DFT results

GGA-PBE predicts that a neutral vacant cadmium site (VCd) in cubic CdSe (F-43m) (supercell size: 32 atoms) has a calculated width of the largest electronic gap close to EF of 0.673 eV and a calculated E_LUMO − E_HOMO of 0.000 eV. Measurements on undoped CdSe (zincblende, F-43m) find a band gap of 1.7 eV (300 K).
HSEsol gives a neutral vacant oxygen site (VO) in BiGaO3 (R3c) (supercell size: 30 atoms) a calculated width of the largest electronic gap close to EF of 2.451 eV and a calculated E_LUMO − E_HOMO of 2.451 eV.